Simulation summary

Crystal  Symmetry  Method  Bandgap difference (lowest direct − fundamental, DD-r2SCANH) [eV]
WO$_{3}$  #140  DD-r2SCANH with spin-orbit coupling  0.09